orthorhombic RhSi in Pnma, orthorhombic, one I atom captured by the Rh monovacancy, I with 5 Rh and 5 Si neighbors, one Si leaving its site to form the antisite Si_Rh by RPBE on rescaled r2SCAN geometries (remark: not checked against measurements; the lowest interstitial has a host atom off its site, which may take a high barrier to reach; the small cell strains the interstitial, raising its energy) -> binding energy Eb between the vacancy and the I interstitial (zero-point vibrations omitted, positive if binding is favourable) 2.66 eV, Eb(I–vacancy) for interstitial I (positive = bound, incl. r²SCAN ZPE) 2.66 eV